{"compound": "aqueous acid hydrolysis of the Si-H bond of Si(SiH3)F2-H, a cluster model of silicon, with H3O⁺", "system": "3 further explicit waters, etchant at 1 mol/L, associative path", "method": "DLPNO-CCSD(T)/CBS//B3LYP-D4 plus ωB97M-V/SMD solvation", "remark": "this method missed its lab check; in ωB97M-V/SMD it lies below a neighboring minimum, so is no barrier from that side; probably too high, as the hydronium must stay beside the bond", "Gibbs energy ΔG of transition state 2 (transfer of hydrogen) relative to the infinitely separated reactants at 25 °C [kJ/mol]": 76.6}
{"compound": "the aqueous cleavage of the Si-H bond of Si(SiH3)3-H (a cluster model of silicon) by HF2⁻", "system": "1 further explicit water, etchant at 1 mol/L, associative path", "method": "PBE0-D3(BJ)/SMD//B3LYP-D4", "remark": "this method missed its lab check; no saddle was found, so a constrained structure stands in for it; with so few waters the separated reactants lie too high, so the etchant seems too reactive", "Gibbs free energy of TS2 (Si–H bond cleavage with H transfer) relative to the separated reactants at 25 °C [kJ/mol]": 97.9}
{"compound": "attack of H2O2 on the oxidized germanium nitride surface model GeF3-NHGe(OH)3 in water that cleaves Ge–N and leaves O–O intact", "system": "3 further explicit waters, etchant at 1 mol/L, associative path", "method": "PBE0-D3(BJ)/SMD//B3LYP-D4", "remark": "this method missed its lab check; in ωB97M-V/SMD it lies below a neighboring minimum, so is no barrier from that side", "Gibbs energy ΔG of transition state 2 (transfer of hydrogen) relative to the infinitely separated reactants at 25 °C [kJ/mol]": -5.8, "ΔG‡ of TS5 measured from the separated reactants (H-transfer step, 25 °C) [kJ/mol]": -43.2}